r²SCAN predicts that LiNp4O12 (#2) has a hole mass m_h at 5 degrees from [101] of 20 m0 and a hole mass m_h at 5 degrees from [110] of 20 m0. r2SCAN+U gives NiMn3O8 (#166) a m_h (∥ ab) of 4.8 m0 and a c-axis hole effective mass of 6.8 m0. r²SCAN predicts that Sr2(OH)2BrCl (#156) has a m_h (∥ ab) of 2.1 m0. r²SCAN gives K2Mg2PoO6 (#12) a m_h* (∥ b) of 3.5 m0, an effective hole mass along a direction 7° from the a axis of 4.8 m0 and a hole mass 7° off the ab-plane normal of 9.8 m0.